PBEsol run on Ta7Ni in Pm-3, cubic finished: lowest optical phonon at the zone centre (negative if imaginary) = 84.33 cm⁻¹
PET-OMat-S (machine-learned potential) run on yttrium orthoferrite (YFeO3) in R-3c, rhombohedral finished: lowest optical phonon at the zone centre (negative if imaginary) = -136.7 cm⁻¹
PET-MAD-S 1.6 (machine-learned potential) run on Ag2ZnGeSe2Te2 in P1 finished: lowest optical phonon at the zone centre (negative if imaginary) = 21.55 cm⁻¹
GFN1-xTB (tight binding) run on Pd7Cd in Fm-3m finished: lowest optical phonon at the zone centre (negative if imaginary) = 67.93 cm⁻¹
r²SCAN run on Y3Co7Ni2 in R-3m, rhombohedral (remark: doubtful) finished: lowest optical phonon at the zone centre (negative if imaginary) = 41.47 cm⁻¹
PET-MAD-S 1.6 (machine-learned potential) run on MgHf2B6 in P6/mmm, hexagonal finished: lowest optical phonon at the zone centre (negative if imaginary) = 146.3 cm⁻¹
vdW-DF-C09 run on LiVRhTl in F-43m, cubic finished: lowest optical phonon at the zone centre (negative if imaginary) = 172.4 cm⁻¹
MACE-MPA-0 (machine-learned potential) run on WCd12 in Im-3, cubic finished: lowest optical phonon at the zone centre (negative if imaginary) = 35.91 cm⁻¹